Simulation summary

When a Mn-for-Rh substitution (MnRh) (12-fold site) in Rh3CuGa4 intermetallic in #12 (1/12 substitution) is calculated with HSE12s, the electronic DOS in a window of about ±0.4 eV centered on the Fermi energy is 0.246 states/eV per atom, the spin polarization ratio near the Fermi energy is -0.16 %, the total spin moment ms of the cell is 3.852 μ_B and the largest on-site spin moment is 4.302 μ_B.
We ran SevenNet-l3i5 (machine-learned potential) on Ca2AsH in #129 and found that its bulk elastic modulus is 43 GPa.
When a (110)-oriented surface of HfTiMoPd intermetallic in #99 (6.8 Å thick film) is calculated with r2SCAN+rVV10, the work function Φ is 4.3 eV.
When a (110)-oriented surface of WMoAl2 intermetallic in #99 (4.6 Å thick film) is calculated with HSE06 hybrid DFT, the computed energy band gap is 0.0 eV.
When neutral H in an interstitial position (H_i) in Sr2Rh3PdGe4 (strontium rhodium palladium germanide) in #115 (30-atom simulation cell) is calculated with v2-sregTM, the electronic DOS in a window of about ±0.4 eV centered on the Fermi energy is 0.588 states/eV per atom.
We ran DFT-LDA on a neutral vacant Te site (VTe) in PtSeTe in #156 (27-atom simulation cell) and found that its electronic DOS in a window of about ±0.4 eV centered on the Fermi energy is 0.422 states/eV per atom.
When a Sb-for-Se substitution (SbSe) in TlAuSe (thallium gold selenide) in #12 (1/12 substitution) is calculated with GGA-PBEsol, the substitutional energy is 1.2 eV.
We ran PET-OMat-S (machine-learned potential) on a neutral Cu-on-Sn antisite in Pd2CuSn in P4/mmm (32-atom cell, from the pure elements) and found that its energy of formation is 0.7 eV.
When a (100)-oriented slab of CdK2GeSe4 (thickness ≈ 8 Å, indices referred to the ordered cell) is calculated with PBEsol+D3(BJ), the E_vac − E_CBM is 3.8 eV.
When the (100) surface of Au3Ag in I4/mmm (4.1 Å film) is calculated with HSE06 hybrid DFT, the electronic DOS in a window of about ±0.2 eV centered on the Fermi energy is 0.234 states/eV per atom.
We ran BEEF-vdW on a (10-11)-oriented surface of Au5In2Sb2 (gold indium antimonide) in #164 (13.7 Å thick film) (remark: doubtful: it includes the strain energy of another functional's geometry) and found that its surface energy is 0.4 J/m2.
When Ga2In2AsSb3 in #156 is calculated with r2SCAN meta-GGA, the lattice constant a is 4.399 Å and the lattice constant c is 14.56 Å.
When a sheet of Ge2PtS2Te2 in C2/m (1 layer) is calculated with rVV10, the hole effective mass (harmonic mean over directions) is 0.572 m₀.
We ran PBEsol+D3(BJ) on Cs2I3BrF2 in #107 and found that its computed energy band gap is 1.5 eV.
When the (110) surface of NiZnAl4 in I41/amd (10.2 Å film) is calculated with r2SCAN meta-GGA, the surface energy is 1.4 J/m2.
We ran SG4 on a neutral Se vacancy (next to 2 Ni and 1 Rh) in RhNi3Se8 in P-3m1 (36-atom cell) and found that its electronic DOS in a window of about ±0.4 eV centered on the Fermi energy is 0.451 states/eV per atom.
When a (110)-oriented surface of RuIr2NiAl4 intermetallic in #99 (8.4 Å thick film) is calculated with r2SCAN meta-GGA, the surface energy is 2.2 J/m2.
We ran vdW-DF2 on a Ge-for-S substitution (GeS) (site 2 of 3) in TiS3 (titanium sulfide) in #11 (1/24 substitution) and found that its total spin moment ms of the cell is 0.005 μ_B and its largest on-site spin moment is 0.001 μ_B.
When Fe4Co3 intermetallic in #139 is calculated with HSE06 hybrid DFT (remark: doubtful: it includes the strain energy of another functional's geometry), the E_form is -0.4 eV/atom.
When an Al-for-Ga substitution (AlGa) (site 2 of 3) in Ga3In3SeTe5 in #8 (1/9 substitution) is calculated with r2SCAN+D3(BJ), the lattice constant a is 18.16 Å, the lattice parameter b is 4.140 Å, the lattice constant c is 10.68 Å, the average nearest-neighbor distance at the 4-coordinate dopant site is 2.591 Å and the lattice volume change on a per-atom basis is 0.131 %.
When La3RuTe (lanthanum ruthenium telluride) in #12 is calculated with GGA-PBEsol, the computed energy band gap is 0.0 eV.
When a neutral C interstitial in Ba2SrAg6 in P-31m (27-atom cell, from the pure elements) is calculated with r2SCAN meta-GGA, the energy of formation is 3.3 eV.
We ran SevenNet-l3i5 (machine-learned potential) on a neutral vacant S site (VS) in Nb2Na2Se3S in #156 (32-atom cell, μi = μi(pure element)) and found that its energy of formation is 3.7 eV.
When Tl substituting for In in Mg9InSn2 in P4/mmm (1 in 4) is calculated with r2SCAN meta-GGA, the lattice constant a is 4.448 Å, the lattice constant c is 13.46 Å, the average nearest-neighbor distance at the 12-coordinate dopant site is 3.163 Å and the lattice volume change on a per-atom basis is 0.072 %.